Computed values

With LAK on r2SCAN+rVV10 geometries, we obtain for HfS2 (P-3m1) with 5.56% of the S sites occupied by N (1.7×10²¹ cm⁻³) (bulk layered host at its undoped r2SCAN+rVV10 lattice constants, regularly spaced neutral dopants, without spin-orbit effects) (remark: the same calculation in HSE06 missed its lab check) a hole conductivity effective mass of 1.08 m0 and a bare plasma energy of 1.45 eV.
With transition-state theory on r2SCAN+rVV10, we obtain for a single Bi adatom on clean GaN(10-10) (remark: this method missed its lab check on barriers; the search for paths was incomplete; a saddle lies slightly off the traced path; assumes that the spin changes freely along the path) a jump rate per path in the next-easiest direction after the easiest at 25 °C of 5.4e-11 s⁻¹, a jump rate per path in the next-easiest direction after the easiest at 100 °C of 2.6e-06 s⁻¹, a jump rate per path in the next-easiest direction after the easiest at 250 °C of 0.56 s⁻¹ and a jump rate per path in the next-easiest direction after the easiest at 400 °C of 510 s⁻¹.
With binary-encounter-Bethe (BEB) theory on G0W0 levels//ωB97X-D3(BJ), we obtain for gaseous AsH(NH2) (name: amidohydridoarsenic) (remark: this method missed its lab check) a total electron ionization (EI) cross-section maximum of 7.57 Å².
With r2SCAN, we obtain for scandium diffusion via vacancies in HfB2 (space group P6/mmm) (Hf-site species + V_Hf pair, chemical-potential range cut off by elemental precipitation or spontaneous vacancies, stability against other compounds not imposed) (remark: this method missed its lab check; may not be converged with the cell's size; diffusion in real samples may be far faster) a diffusion activation energy at the equilibrium vacancy concentration under Hf-rich conditions of 11.31 eV and a diffusion activation energy at the equilibrium vacancy concentration under B-rich conditions of 8.10 eV.